DFT results

Calculations on Hf2AlC MAX phase (space group P63/mmc) (gap: HSE06) with r²SCAN, with independent particles yield a film thickness required to reach an optical density of 3 at 193 nm of 54 nm, a Re(ñ) of the film at 193 nm of 1.80 and a thin-film extinction coefficient (k) at λ = 193 nm of 2.00.